Simulation summary

formula	symmetry	case	functional	result
trigonal Cd2RaAs2	P-3m1	-	r²SCAN+rVV10	hole mass (harmonic mean over directions) 0.101 m_e
monoclinic AlGa2P3	Cc	(010) face, 11.6 Å thick layer	TASK	electron affinity 3.76 eV